Calculated properties

The etch step (*Si)SiHF2 + HCl(g) → *SiH + SiHClF2(g) (HCl breaking the last Si-Si back bond) on Si(111), with one H on each top Si atom (1.15 nm² cell) was studied in HSE06-D3(BJ)//r²SCAN+rVV10 (remark: r2SCAN+rVV10 missed its lab check on barriers), where its ΔE‡ relative to the adsorbed reactants equals 1.50 eV, its ΔE‡ measured from the separated reactants equals 1.27 eV and its energy barrier for the back reaction from the adsorbed product complex equals 2.19 eV.